DFT (r2SCAN) run on R-Nb2O5 [C2/m], (311) slab finished: surface formation energy = 0.61 J m-2
DFT (r2SCAN) run on Ag2AuSc3O6 [P-3m1] finished: net spin moment = 0.00 μB/atom
the RPA on formation and cohesion (on r2SCAN's orbitals) run on YZrRe4 [P63mc] (remark: from hcp Zr) finished: ΔE_f^RPA = -0.28 eV per atom
hybrid DFT (HSE06) run on La5Y3O12 [I2_12_12_1] finished: calculated E_g (direct) = 4.91 eV, calculated electronic band gap E_g with SOC included = 4.69 eV, calculated density = 5.65 g/cm^3, ΔE vs. competing phases = 26 meV atom⁻¹
DFT (r2SCAN) run on YPaO4 [I4_1/amd] finished: cell volume per atom = 12.9 A^3/atom
r2SCAN+rVV10 run on La3BiO [Pm-3m] finished: shear modulus μ = 29 GPa, Young's modulus E = 76 GPa
DFT (r2SCAN) run on NaOsO3 [P2_1/m], (100) slab finished: ionisation energy = 2.08 eV
hybrid DFT (HSE06) run on ordered AuGa0.5Al0.5O2 [P-3m1] finished: calculated bandgap energy = 1.36 eV
HSEsol run on PbLu15W7TcO48 [P1] finished: cell volume per atom = 11.8 A^3/atom
DFT (r2SCAN) run on La2TiRuO6 [P2_1/c], (110) slab finished: surface formation energy = 1.64 J m-2
DFT (r2SCAN) run on Ca4Ni3O10 [P21/c] finished: bulk elastic modulus = 125 GPa
DFT (r2SCAN) run on ZnBeSe2 [Pm] finished: calculated density = 4.85 g/cm^3, ΔE vs. competing phases = 30 meV atom⁻¹, cohesive energy E_c = 3.45 eV per atom